Simulation summary

1. freestanding (111)-oriented monoclinic Hf<sub>0.5</sub>Zr<sub>0.5</sub>O<sub>2</sub> (P21/c) thin film with a thickness of 5 cation layers, alternating planes of hafnium and zirconium, subjected to a biaxial strain of -3%, pristine surfaces: r2SCAN+rVV10 (remark: not checked against measurements) in-plane stress along the cell's 7.08 Å edge (of the equally strained bulk crystal, positive if tensile) -13.38 GPa, in-plane stress perpendicular to the cell's 7.08 Å edge (of the equally strained bulk crystal, positive if tensile) -8.33 GPa, in-plane shear stress magnitude along the cell's 7.08 Å edge (of the equally strained bulk crystal) 2.41 GPa, surface stress along the cell's 7.08 Å edge (positive if tensile) 7.70 N/m, surface stress perpendicular to the cell's 7.08 Å edge (positive if tensile) 2.71 N/m, magnitude of the shear surface stress along the cell's 7.08 Å edge 2.41 N/m